Simulation summary

baddeleyite-type hafnia, scandium-nitrogen pair (Sc_Hf–N_O), charge -1, spin 1/2, on the O site with 4 Hf at a mean 2.20 Å, about C1 symmetry, nucleus: Hf with 6 O at 2.03 to 2.29 Å and 1 N at 2.13 Å, 2.13 Å from the atom with the most spin by HSE (remark: this charge is never the stable one; the isotropic part lacks core polarization) -> isotropic ¹⁷⁷Hf hyperfine coupling a -16.3 MHz, axial ¹⁷⁷Hf hyperfine coupling b (A∥ = a + 2b) 0.95 MHz